Simulation summary

HSE gives a complex of substitutional titanium on the magnesium site and substitutional aluminum on the magnesium site in rocksalt MgO (charge +1, spin 1, about C2v symmetry, nucleus: Mg with 6 O at 2.09 to 2.30 Å, 2.98 Å from the atom with the most spin, mean of 2 alike) (remark: the isotropic part lacks core polarization) an isotropic ²⁵Mg hyperfine coupling a of 0.34 MHz and an axial ²⁵Mg hyperfine coupling b (A∥ = a + 2b) of -0.21 MHz.